With RPBE//r²SCAN+rVV10, we obtain for the reaction Ga(CH3)2* → GaCH3* + CH3(g) (desorption of a radical) at a surface P atom on otherwise clean (110)-oriented GaP surface (1.25 nm² cell) (remark: not checked against measurements) an energy of desorption of 1.96 eV.
Calculations on S on O's site in MgO (Fm-3m) (charge +1, spin 1/2, about D2h symmetry, nucleus: Mg with 5 O at 1.95 to 2.14 Å and 1 S at 2.31 Å, 2.31 Å from the atom with the most spin, mean of 2 alike) with PBEsol on HSE06 geometries yield a ²⁵Mg quadrupolar coupling constant C_Q of -7.73 MHz and a net unpaired spin inside the atomic Voronoi polyhedron of -0.002 electrons.